DFT results

Compound & Symmetry & System & Theory & Result \\
\hline
tetragonal Y$_5$Te & P4/mmm & (110) surface, 5.4 Å thick & N12 & average DOS within approximately ±0.2 eV of the Fermi level 1.535 states/eV per atom \\
tetragonal Hf$_4$SiP & P4/mcc & (101) surface, 8.1 Å thick & HSE06 hybrid DFT & average DOS within approximately ±0.2 eV of the Fermi level 0.478 states/eV per atom \\
monoclinic Hf$_2$ZrTaSe$_8$ & Pm & free-standing 2D crystal, 2-layer & rev-vdW-DF2 & average DOS within approximately ±0.2 eV of the Fermi level 0.311 states/eV per atom \\
hexagonal SrAuBi & P$\bar{6}$m2 & (11$\bar{2}$0) surface, 11.9 Å thick & DFT (PBEsol) & average DOS within approximately ±0.2 eV of the Fermi level 0.356 states/eV per atom \\
CaMgGa2Al & I-4m2 & (100) surface, 4.2 Å film & MS0 & average DOS within approximately ±0.2 eV of the Fermi level 0.429 states/eV per atom \\
Fe$_2$Co$_2$Ge & - & (0001)-oriented film, roughly 12 angstroms thick, using the ordered phase's crystallographic axes, outermost iron atoms replaced by manganese & DFT-LDA & average DOS within approximately ±0.2 eV of the Fermi level 0.758 states/eV per atom; spin polarisation near the Fermi level -12.70 %; largest atomic spin magnetic moment 3.382 μB \\
C40 VSi$_2$ & - & - & DFT (PBEsol) & average DOS within approximately ±0.2 eV of the Fermi level 0.589 states/eV per atom \\
tetragonal VW & P4/nmm & (101) surface, 8.2 Å thick & DFT-LDA & average DOS within approximately ±0.2 eV of the Fermi level 0.903 states/eV per atom \\